Simulation summary

* Heusler Co2TaGa: DFT (r2SCAN) formation enthalpy -0.37 eV atom⁻¹
* CaIrGe3 (space group I4mm): DFT (r2SCAN) formation enthalpy -0.54 eV atom⁻¹
* ordered Ta0.75Nb0.25Mn2 (space group P3m1): DFT (r2SCAN) formation enthalpy -0.08 eV atom⁻¹
* Ba4HoPt3O12 (space group C2/m): DFT (r2SCAN) formation enthalpy -2.13 eV atom⁻¹